Simulation summary

Crystal  Space group  Case  Theory  Remark  Result  experimental value
rock-salt magnesium telluride  -  -  hybrid DFT (HSE06)  -  computed bandgap 1.08 eV  MgTe (phase not stated): band gap 3.49 eV
In₂PAs  #8  Si(In) center (site 1 of 8), 1 in 16  BLYP  doubtful: it includes the strain energy of another functional's geometry  substitution energy E_sub 1.03 eV  -